Calculated properties

O dangling bond (backed by one Si) with added H near the interface of SiO2 on Si(110) (model 2), 3.6 Å from interface 2 on the amorphous SiO₂ side / HSE (remark: one site in one model; a lower structure may be missing; this method missed its lab check) / binding energy of H relative to an interstitial H 4.1 Å into the amorphous SiO₂, E_F at the valence-band maximum of Si (positive = bound): 3.58 eV / E_B for H relative to H_i 4.1 Å into a-SiO₂ (E_F at Si midgap, E_B > 0 bound): 3.58 eV / H binding energy (positive if bound) relative to interstitial H 4.1 Å into amorphous SiO₂, Fermi level at the CBM of Si: 3.40 eV